At the r2SCAN+rVV10 level, the (10-1) surface of C14H9CuNO5 in P21 (ending in CuO2H2 over C2H, from the bulk band edges) shows an E$_{vac}$ − E$_{VBM}$ of 5.96 eV.
At the HSE06 hybrid DFT level, Al on Hf's site next to interstitial F in monoclinic HfO2 in P21/c (remark: Al_Hf–F_i(0) can rearrange into a lower defect; Al_Hf–F_i can rearrange into a lower defect; shallow levels aren't counted) shows a highest stable charge state q$_{max}$ of 0 e.